Calculated properties

When In2Ga2BAs5 (Imm2) (Imm2 order with 60% unlike pairs) is calculated with PET-OMAD-S+D3(BJ) (machine-learned potential), the energy relative to the I-4m2 order is -3.273 meV/atom. When tetragonal BCCo$_2$Rh$_2$Y$_4$ (I4/mmm, #139) (-0.5% uniaxial strain along [001]) is calculated with r²SCAN, the computed band gap is 0.0 eV.